[PBE0-D3(BJ)] the gas-phase reaction GeEt4 + H2O → GeEt3(OH) + C2H6: magnitude of the transition state's imaginary frequency = 1393 cm-1, O-H distance in the transition state (breaking bond) = 1.217 Å, Ge-C distance in the transition state (breaking bond) = 2.464 Å, C-H distance in the transition state (forming bond) = 1.387 Å, Ge-O distance in the transition state (forming bond) = 2.140 Å
[PBE0-D3(BJ)] gas-phase reaction Ru(acac)3 + H2O → Ru(OH)(acac)2 + Hacac, acac: acetylacetonato: magnitude of the transition state's imaginary frequency = 984 cm-1, O-H distance in the transition state (breaking bond) = 1.343 Å, Ru-O distance in the transition state (breaking bond) = 2.116 Å, O-H distance in the transition state (forming bond) = 1.139 Å, Ru-O distance in the transition state (forming bond) = 1.992 Å